1. wurtzite aluminum nitride, point defect Os_Al, charge -2, spin 3/2, about C3v symmetry, nucleus: Al with 4 N at 1.82 to 1.93 Å, 2.84 Å from the atom with the most spin, mean of 3 alike: DFT-HSE06 (remark: the isotropic part lacks core polarization) a_iso(²⁷Al) 3.62 MHz, ²⁷Al dipolar hyperfine coupling b (A∥ = a_iso + 2b) 0.66 MHz